First-principles data

crystal  symmetry  functional  ΔHf [eV atom⁻¹]
PbGeTe2  Cm  r²SCAN+rVV10  -0.2